Calculated properties

## Fe₈As (space group I4/mmm, tetragonal)
r2SCAN meta-GGA results
bulk resistivity times mean free path along the axis where the product is largest: 15.1 ×10⁻¹⁶ Ω m²
degree of spin polarization of the current: 36 %

## K₂CaP₂O₆ (space group C2/m, monoclinic)
r2SCAN meta-GGA results
abs(CQ) for Ca: 0.594 MHz
highest-frequency Ca NQR line: 0.118 MHz
phosphorus electric field gradient (Vzz): -0.80 ×10²¹ V/m²
electric field gradient asymmetry η at the phosphorus nucleus: 0.23

## Mn₈N (space group P4₂/mnm, tetragonal)
r2SCAN meta-GGA results
dNN(Mn–N): 1.92 Å
closest Mn–Mn contact distance: 2.59 Å

## Li2PdGa (space group F-43m)
r2SCAN meta-GGA results
single-crystal elastic constant C11: 90.9 GPa
single-crystal elastic constant C12: 67.0 GPa
single-crystal elastic constant C44: 54.9 GPa